Formula & Space group & Theory & Result \\
\hline
LuCoGa5 & P4/mmm & r2SCAN meta-GGA & calculated density 8.45 g/cm^3; E_hull (compound itself excluded from the hull) -24 meV atom⁻¹; cohesive energy (E_coh) 3.75 eV/atom; DOS at EF 0.25 per eV per atom \\
Ce1 Si2 Tc1 & P-1 & DFT (PBE) & cell volume per atom 19 Å³/atom \\
B4 La1 Li1 Rh4 & F222 & r2SCAN meta-GGA & net magnetic moment μ 0.0 Bohr magnetons per atom \\
Sc7U2S10 & Pm & r2SCAN+rVV10 & calculated density 5.08 g/cm^3; E_hull (compound itself excluded from the hull) 26 meV atom⁻¹; cohesive energy (E_coh) 5.90 eV/atom; DOS at EF 0.55 per eV per atom \\
Na1 P2 S6 Sc1 & Fdd2 & HSE06 hybrid DFT & calculated E_gap 3.8 eV \\
Zr4TaGa2C3 & R3m & DFT (PBE) & calculated density 7.60 g/cm^3; cohesive energy (E_coh) 6.92 eV/atom; DOS at EF 0.30 per eV per atom \\
Ag1 K2 P1 & Cmcm & HSEsol & net magnetic moment μ 0.0 Bohr magnetons per atom \\
KLiSb2O6 & P-31m & HSE06 hybrid DFT & net magnetic moment μ 0.0 Bohr magnetons per atom \\
Ba3Co2O6 & I4/mmm & r2SCANh & band gap calculated with the r2SCANh hybrid functional 2.04 eV; minimum direct gap minus fundamental gap from r2SCANh 0.03 eV \\
Br4 Cu3 H12 N4 & I4/m & r2SCAN meta-GGA & calculated E_gap 0.7 eV \\
O4 Po3 Te2 & R-3m & r2SCAN+rVV10 & calculated E_gap 1.2 eV \\
Tl2Mn3Se4 & C222 & r2SCAN+rVV10 & site magnetic moment (max.) 4.15 μ_B; volume magnetization μ0M 0.25 T; lowest energy among non-FM spin configurations, referenced to FM -342 meV per magnetic atom \\
Fe1 Hg2 O6 W1 & P-1 & r2SCAN+U & cell volume per atom 12 Å³/atom \\
Al1 Ca1 F6 Na1 & P-6c2 & r2SCAN meta-GGA & formation energy per atom -3.8 eV/atom \\
C1 Sn3 Zr5 & P63/mcm & DFT (PBEsol) & net magnetic moment μ 0.0 Bohr magnetons per atom \\
Ba1 O6 Si1 Te1 & P312 & HSEsol & net magnetic moment μ 0.0 Bohr magnetons per atom \\